First-principles data

Calculations on Ga on Al's site next to a vacancy of N in wurtzite AlN in P63mc (charge 0, spin 1/2, about C1 symmetry, nucleus: Al with 3 N at 1.89 to 1.91 Å, 2.96 Å from the atom with the most spin) with DD-PBE0 on HSE06 geometries yield a ²⁷Al quadrupolar coupling constant of 10.2 MHz and an integrated spin magnetization in the atom's Voronoi volume of 0.084 electrons.
With LDA on r²SCAN+rVV10 geometries, we obtain for a substrate-free ZrO₂ film 6 cation layers thick, cut parallel to the (001) plane of the antipolar Pbca crystal (indexed on a 10.1 × 5.3 × 5.1 Å cell, bare, doped with 1 Sr for Zr and 1 O vacancy per 53 Å² cell, dopants in the outermost cation layer) (remark: not checked against measurements) an E_sol vs. SrO (rock salt, consumed) and ZrO₂ (monoclinic, released) of -1.072 eV per Sr and a vacuum-level offset of the doped film minus that of the undoped film (dopant-side face relative to the opposite face) of -0.58 eV.
Calculations on atomic H adsorbed on Ru(10-15) precovered with 1.2 dmbd per nm² (1.69 nm² cell, dmbd: 2,3-dimethylbutadiene) with optB88-vdW//rev-vdW-DF2 (remark: the same calculation in rev-vdW-DF2 missed its lab check on clean surfaces) yield an energy of formation from H₂(g) of -0.65 eV.
Calculations on interstitial iridium (Irᵢ) diffusion in NiSi₂ in Fm-3m, #225 with r²SCAN yield a Q_Bader(Ir), lowest-energy state of -2.28 e, a local magnetic moment on Ir in the most stable configuration of 0 μB, a defect relaxation volume in the ground state of 12.4 Å^3, a minimum Ir-Si distance in the ground state of 2.42 Å and a minimum Ir-Ni distance in the ground state of 2.81 Å.
With rev-vdW-DF2, we obtain for AlF* dissociation to Al* and F* on Al-terminated NiAl(100) (remark: this method puts whole depositions too far uphill) a reaction energy with each species adsorbed separately of -0.28 eV.
With RPBE on r²SCAN geometries, we obtain for Sn impurity in Nb₄N₃ in I4/mmm, #139 (rich limits set by the pure elements or spontaneous vacancies, ignoring other compounds) (remark: not checked against measurements) a Nb-rich equilibrium activation enthalpy of interstitial diffusion, with its most stable site as the zero of energy of 5.82 eV and a N-rich equilibrium activation enthalpy of interstitial diffusion, with its most stable site as the zero of energy of 7.19 eV.
Calculations on germanium on the arsenic site at the undissociated screw dislocation in GaAs in F-43m, #216 (Burgers vector 1/2⟨110⟩, line along ⟨110⟩, core structure: glide set, reconstructed with a double period, one defect per 16.0 Å of line) with r²SCAN yield a shortest interatomic distance to Ge at the core in charge state -1 of 2.40 Å, a Loewdin partial charge of the germanium atom at the dislocation core, for overall defect charge -1 of -0.02 e, a core-centre distance of the minimum-energy site, charge -1 of 0.7 Å and a ΔV/V (Voronoi) of its most favorable site in the clean core (q = -1) of 5.6 %.
Calculations on the etch step (*C)3Si• + HF(g) → (*C)3SiF + H(g) (the dangling bond taking F from HF) on 4H-SiC(0001) with a monolayer of H (one on each outermost Si atom) (0.98 nm² cell) with rev-vdW-DF2//r²SCAN+rVV10 (remark: not checked against measurements; on the hexagonally stacked one of this polytype's two terraces) yield an energy change on adsorption of the intact reactant (negative if bound) of -0.20 eV, a reaction energy ΔE_r (free reactants → free products) of -0.45 eV and a reaction energy ΔE_r (free reactants to adsorbed products, desorption excluded) of -0.38 eV.